Calculated properties

Zn4SeS3F4 (P1) by r2SCAN+D3(BJ) (remark: doubtful: it includes the strain energy of another functional's geometry) -> energy of mixing from ZnSeF and ZnSF in the C2 structure 1.737 meV/atom